DFT results

PdO2 (space group P-3m1) by r2SCAN+D3(BJ) -> lowest zone-center optical phonon frequency (negative if imaginary) 512.8 cm⁻¹, Tr(κ_L)/3 at room temperature 207.9 W m-1 K-1, in-plane (⊥ c) lattice thermal conductivity at room temperature 308.8 W m-1 K-1, Tr(κ_L)/3 at room temperature with zero isotopic mass variance 257.4 W m-1 K-1